Computed values

PET-OMat-S (machine-learned potential) run on TaNb4CN4 (Amm2) finished: volume = 11 Å³ per atom
PBEsol run on Ba2LaTaO6 (C2/m) finished: energy of formation = -3.2 eV per atom
PBE run on WTiO4 (Cmmm) finished: lattice constant a = 6.685 Å, lattice constant b = 6.925 Å, lattice constant c = 2.875 Å, density = 7.378 g/cm³, mean distance to the nearest neighbour = 1.992 Å, shortest distance from W to its first shell of neighbours = 1.973 Å
PBE run on TaNbRu2 (P4/mmm) (remark: doubtful: it includes the strain energy of another functional's geometry) finished: energy of formation = -0.2 eV per atom